Simulation summary

Task: estimate the r²SCAN on HSE06 geometries result for a V_Si center in diamond cubic Si (charge +1, spin 1/2, about D2d symmetry, nucleus: Si with 4 Si at 2.35 to 2.39 Å, 3.9 Å from the atom with the most spin, mean of 8 alike) (remark: the ground state is unsure; may not be the lowest state of this charge; not fully relaxed; not the lowest state that a search found).
Answer: net unpaired spin inside the atomic Voronoi polyhedron 0.015 electrons